Simulation summary

| formula | case | method | remark | Te 3d core-level binding energy shift relative to substitutional Te on the As site in charge state +1 [eV] | initial-state term of ΔEB(Te 3d) (reference: Te on the As site, defect charge +1) [eV] | final-state screening term in ΔEB(Te 3d) relative to Te_As(q = +1) [eV] |
|---|---|---|---|---|---|---|
| cubic GaAs | Mg_{Ga}-Te_{As} complex, charge 0, atom: Te with 3 Ga at 2.65 Å and 1 Mg at 2.75 Å, part of the defect | r2SCAN ΔSCF | such values missed their lab check, which had only other elements; one k-point can split like atoms by about 0.3 eV | -0.47 | -0.57 | 0.10 |